Calculated properties

[r2SCAN] Hf2Ti2C3 (C2/m): Vzz at the Hf nucleus = 19.3 ×10²¹ V/m², ηQ(Hf) = 0.05, size of the Hf NMR quadrupolar coupling CQ = 1573 MHz, Hf NQR frequency ν_NQR (highest line) = 337 MHz, Vzz at the Ti nucleus = -5.88 ×10²¹ V/m², ηQ(Ti) = 0.39
[r2SCAN] MgAuO2 (P-1): ⟨q_Bader⟩(Mg) = 1.75 e, ⟨q_Bader⟩(Au) = 0.73 e, ⟨q_Bader⟩(O) = -1.24 e